First-principles data

Compound & Space group & Method & Remark & Energy of mixing from V2O5 and Nb2O5 in the Cc structure [meV/atom] \\
\hline
Nb₃VO₁₀ & No. 1 & DFT-LDA & doubtful: it includes the strain energy of another functional's geometry & -12.69 \\